DFT results

formula, symmetry, system, theory, remark, result
Pd2Se3, -, "neutral point defect V_Pd in a sheet, 20-atom host supercell", HLE16, doubtful, work function 6.7 eV
LiAg4Cu, "Amm2, orthorhombic", -, DFT-r2SCAN, -, volume 16 Å³/atom
SrAuP, I-4m2, "(100) surface, 6.4 Å film", r2SCAN+SOC, doubtful: it includes the strain energy of another functional's geometry, surface energy 1.0 J/m2
NaMn3O6, C2/m, "(010) surface, 12.6 Å film", LDA+U, -, net magnetic moment 1.0 μB/atom
triclinic CaGe2O5, -, "point defect Pt_Ca, 1 out of 4", GW (G0W0@HSE06), -, calculated widest gap near the Fermi level 3.655 eV; calculated gap between filled and empty levels 3.655 eV
CoAuIn, "Imma, orthorhombic", -, PBEsol+DMFT, -, largest lasting moment of a d shell in the paramagnet 0.808 μB; largest instantaneous moment of a d shell 1.560 μB; mass enhancement of the quasiparticles 2.397
Hf7TiZn2Ge2C4, "P3m1, trigonal", mid pair, DFT-HSE06, doubtful: it includes the strain energy of another functional's geometry, interaction energy of the pair (negative for attraction) -0.015 eV
SiCo3Ge2, "P6/mmm, hexagonal", -, PBEsol+DMFT, -, largest lasting moment of a d shell in the paramagnet 0.089 μB; largest instantaneous moment of a d shell 1.360 μB; mass enhancement of the quasiparticles 1.268
CaYZn4, "Immm, orthorhombic", -, PET-OMat-S (machine-learned potential), without LO-TO splitting, highest zone-center phonon frequency 201 cm-1
Mo5Ir4Rh, "P4/mmm, tetragonal", -, DFT-PBEsol, -, bulk modulus 331 GPa
ZrNiSi2, "Cmcm, orthorhombic", "(001) surface, 7.6 Å slab", HISS, -, calculated band gap 0.0 eV
CaMn2NP, "Cmcm, orthorhombic", "(100) surface, 5.3 Å slab", DFT-PBEsol, -, density of states within about 0.2 eV of the Fermi level 0.796 states/eV per atom; spin polarisation near the Fermi level -10.88 %; largest spin moment on one atom 1.731 μB
CdIn2Se4, "Fmm2, orthorhombic", "point defect Sc_In (site 2 of 2), 1 out of 8", vdW-DF3-opt1, doubtful: it includes the strain energy of another functional's geometry, substitution energy -2.1 eV
Ag4SiO4, "P4_2/n, tetragonal", "(001) surface, 4.6 Å slab", DFT-HSE06, -, surface energy 0.6 J/m2
BeH2, "I-42d, tetragonal", "neutral point defect V_Be, 48-atom host supercell", DFT-r2SCAN, -, largest shift of a host atom 2.456 Å
TiTa, P4/nmm, "(100) surface, 14.7 Å film", DFT-PBEsol, -, surface energy 2.2 J/m2
SbSeCl, "C2/m, monoclinic", "2D slab, 1 ML", rVV10, -, calculated band gap 1.3 eV
Cs2Cd2OSe2, "C2/m, monoclinic", "(010) surface, 8.7 Å slab", r2SCAN+D4, -, electron affinity 2.4 eV
Sr2GaAl7, "P-4m2, tetragonal", "point defect Sn_Ga, 1 out of 4", DFT-HSE06, -, density of states within about 0.4 eV of the Fermi level 0.216 states/eV per atom
Sc3C, "R-3m, rhombohedral", "(11-20) surface, 6.5 Å slab", DFT-HSE06, -, work function 2.9 eV
BaSr, "I4_1/amd, tetragonal", "(001) surface, 9.6 Å slab", DFT-r2SCAN, -, work function 2.4 eV
Rb2NaScBr6, I4/m, "neutral Br interstitial, 30-atom cell", DFT-PBEsol, -, net spin moment of the cell 1 μB; largest spin moment on one atom 0.319 μB
Mn2Ge, P63/mmc, "(10-10) surface, 10.7 Å film", HISS, -, calculated band gap 0.0 eV
Zr6SnBi2, "P-62m, hexagonal", "(10-10) surface, 13.3 Å slab", DFT-HSE06, -, calculated band gap 0.0 eV